We ran r2SCAN-D4/SMD//B3LYP-D4 on the reaction HF + Si(OH)3(GeH3) → SiF(OH)3 + GeH4 in aqueous solution (undissociated molecules at 1 mol/L in pure water, no explicit solvent) (remark: checked against only a few measurements; the continuum hydrates HF too weakly) and found that its ΔG_rxn at 25 °C is -145.1 kJ mol⁻¹.